DFT results

At the HSE06+D3 level, Cd₃Se₂S (space group No. 9) shows a B (HSE06) of 60 GPa, a HSE06 shear modulus G of 16 GPa, an E (HSE06) of 44 GPa, a v_m of 1.92 km/s and a G_min of 8.6 GPa.

At the r²SCAN+rVV10 level, BiRuO₅ (space group No. 1) (remark: the magnetic order is undecided) shows a magnetization M of 0.00 μ_B/atom.

At the HSE06 fit to orders level, GdIBr (space group No. 160) (transition: Curie) shows a mean-field Curie temperature from HSE06 energy mapping of 773 K, a HSE06 Weiss constant from a fit to ordered spin states of 773 K, a magnon band width W_mag (HSE06 fit to spin configurations) of 79 meV and a spin-wave stiffness constant from a fit to HSE06 energies of magnetic configurations of 41 meV Å².

At the r²SCAN+rVV10 level, K₂NaLiNb₄O₈ (space group No. 164) shows a magnetization M of 0.00 μ_B/atom.

At the r2SCAN level, BaCu₃PSe₅ (space group No. 194) shows a magnetization M of 0.02 μ_B/atom.

At the r2SCAN level, Zr2SiN4 (space group P212121) shows a computed E_g^dir of 2.20 eV.

At the r2SCAN level, FeCoCu2Be3 (space group Cmcm) shows a density ρ of 6.74 g/cm3, a cohesive energy of 4.18 eV/atom and a density of states at the Fermi level of 0.329 per eV per atom.

At the r2SCAN level, La₃NiO₄ (space group No. 65) shows a magnetization M of 0.00 μ_B/atom.

According to PBEsol, Fe₃Ni (space group No. 194) has a maximum magnetic moment on an individual atom of 1.40 μB, a μ_0M of 0.00 T, an absolute DOS spin polarization at E_F of 0.00 % and a FM stabilisation energy against the most favourable competing order of -34 meV per magnetic atom.

At the r²SCAN+rVV10 level, InSnSiSb (space group No. 7) shows a volume per atom of 31.2 Å³/atom.

According to r2SCAN, Sr₂AlS₃ (space group No. 13) has a density ρ of 3.08 g/cm3, a ΔE vs. competing phases of 122 meV per atom and a cohesive energy of 4.58 eV/atom.

At the r²SCAN+rVV10 level, BiIn₃Te₆ (space group No. 1) shows a density ρ of 6.16 g/cm3, a ΔE vs. competing phases of 19 meV per atom, a cohesive energy of 2.91 eV/atom and a density of states at the Fermi level of 0.05 per eV per atom.

At the r2SCAN level, antiperovskite Ni₃InN shows a computed energy band gap of 0.00 eV.

At the r2SCAN level, Ru₂Be₁₇ (space group No. 166) shows a volume per atom of 8.3 Å³/atom.

According to DD-RSH-CAM, KClO₃ (Berthollet's salt) (space group No. 115) has a computed E_g^dir − E_g (DD-RSH-CAM) of 0.04 eV.

At the r2SCAN level, Mg₃MoN₄ (space group No. 186) shows a K_0 of 128 GPa.

At the r²SCAN+U level, MgZnGa₂O₅ (space group No. 12) (nonmagnetic calculation) shows a computed energy band gap of 1.72 eV.

According to HSE06, BaMo₃O₁₀ (barium trimolybdate) (space group No. 14) has a volume per atom of 14.2 Å³/atom.

According to r²SCAN+U, CaFe₂(CO₃)₄ (space group No. 2) has a volume per atom of 11.1 Å³/atom.

At the r²SCAN+U level, MgFeMo2O8 (space group P2) shows a volume per atom of 11.0 Å³/atom.

At the the RPA on formation and cohesion (on r²SCAN's orbitals) level, Ag₃RuS₈ (space group No. 10) shows a RPA formation energy of -0.12 eV/atom and an E_coh (RPA) of 3.18 eV/atom.

According to r²SCAN+U, Ba₂Co₆Pt₃O₁₄ (space group No. 166) has a volume per atom of 12.5 Å³/atom.

At the r²SCAN+U level, MnFe₆In₃GaGeO₁₈ (space group No. 34) shows a computed energy band gap of 0.97 eV.

At the PBEsol level, TiMo₄Fe₃ (space group No. 166) shows a G-modulus of 85 GPa and an E of 229 GPa.